{"formula": "tetragonal BiO₂Y₂", "sg": "I4/mmm", "xc": "PBEsol", "net magnetic moment [μB per atom]": 0.00}
{"formula": "triclinic Bi₂₅FeO₃₉", "sg": "P1", "xc": "r2SCAN+U", "remark": "the magnetic order is undecided", "net magnetic moment [μB per atom]": 0.08}